rhombohedral Au4Br8Li3Na (R-3m, #166) was studied in PBEsol+D3 (remark: doubtful: it relaxed to a cell whose proportions differ from the given one's by over 8%), where its me* equals 0.36 m_0.
monoclinic AgCNO (P2_1/m, #11) was studied in HISS, where its me* equals 1.64 m_0.
Within DFT (LDA), monoclinic BiSb5Se6Te3 (Cm, #8) is found to have a me* of 0.12 m_0.
triclinic GaSeTe (P1, #1) was studied in r²SCAN+rVV10+SOC, where its me* equals 0.26 m_0.
hexagonal K2NaP (P6_3mc, #186) was studied in DFT-PBEsol (remark: doubtful: the gap is so narrow that the bands may be inverted), where its me* equals 0.09 m_0.
trigonal Fe2O6Sr (P-31m, #162) was studied in DFT-r2SCAN (remark: not the ground state; doubtful), where its me* equals 2.19 m_0.
Within PBEsol+D3, monoclinic B2Ba2CaS6 (C2/m, #12) is found to have a me* of 0.75 m_0.
monoclinic Cd4SSeTe2 (Pm, #6) was studied in MS1, where its me* equals 0.08 m_0.
Within DFT-r2SCAN, cubic CaO6Ra2W (Fm-3m, #225) is found to have a me* of 0.81 m_0.
Within DFT (LDA), MgAu2F8 (C2/m) (remark: doubtful) is found to have a me* of 1.22 m_0.
Within r²SCAN+D3(BJ), an ultrathin sheet of rhombohedral cadmium iodide (CdI2) (R-3m, #166) (1-layer-thick film) is found to have a me* of 0.47 m_0.
BaBiS2F (P4/nmm) was studied in DFT (LDA), where its me* equals 0.17 m_0.
monoclinic Al3GaP2Sb2 (Cm, #8) was studied in DFT-r2SCAN, where its me* equals 0.23 m_0.
Within DFT-PBEsol, BaPb2Zr3O9 (C2) (remark: doubtful) is found to have a me* of 0.59 m_0.
InAl5As6 (C2) was studied in DFT-HSE06 (remark: doubtful), where its me* equals 0.32 m_0.
Within DFT-PBEsol, triclinic CdGa2N2O4Zn3 (P1, #1) is found to have a me* of 0.12 m_0.
monoclinic In2Po5 (C2/m, #12) was studied in TASK, where its me* equals 0.26 m_0.
Within DFT-HSE06, Sr2Pb4Te3Se3 (C2/m) is found to have a me* of 0.19 m_0.
Within DFT-HSE06, monoclinic CdHgMg2SeTe3 (Pm, #6) is found to have a me* of 0.14 m_0.
Within GAM, triclinic Al4BaO8Sr (P1, #1) is found to have a me* of 0.43 m_0.
An ultrathin sheet of antimony sulfide (Sb2S3) was studied in r²SCAN+D4, where its me* equals 0.21 m_0.
An ultrathin sheet of monoclinic InSSb (C2/m, #12) (2-layer stack) was studied in DFT (LDA), where its me* equals 0.18 m_0.
monoclinic CdMgSSe3Zn2 (Cm, #8) was studied in DFT-PBEsol, where its me* equals 0.11 m_0.
monoclinic Mo2S2SeTe (Pm, #6) was studied in r²SCAN+D3(BJ), where its me* equals 0.68 m_0.